We ran DFT-PBEsol on Hg7S4Te3 (space group R3m) and found that its energy of formation is -0.1 eV/atom.
We ran DFT-PBEsol on Lu4CS3 (space group I4/mmm) and found that its elastic constant C33 is 252.5 GPa, its elastic constant C44 is 54.97 GPa, its Poisson's ratio (Hill average) is 0.217, its longitudinal speed of sound in a polycrystal is 4.796 km/s, its transverse speed of sound in a polycrystal is 2.883 km/s and its elastic Debye temperature is 363.3 K.
We ran r2SCAN+rVV10 on Ta2Rh2In intermetallic (space group I4/mmm) and found that its density of states within about 0.4 eV of the Fermi level is 0.626 states/eV per atom.
We ran DFT (r2SCAN) on Hf2WGa3 intermetallic (space group R-3m) and found that its volume is 17 Å³/atom.